a Ge dangling bond (backed by two Ge and one O) near the interface of Al2O3 on Ge(001), 0.9 Å into the Ge from interface 1, the upper (001) face of Ge against Al2O3, total charge 0, reaction: Ge• + HCl → Ge-Cl + H by LC-ωPBE (remark: one path at one site in one model; the released atom ends up bonded, not free; not checked against measurements) -> energy of the initial state relative to the neutral dangling bond alone and HCl in the gas 0.60 eV, energy of the transition state relative to the neutral dangling bond alone and HCl in the gas 0.93 eV, energy of the final state relative to the neutral dangling bond alone and HCl in the gas -0.30 eV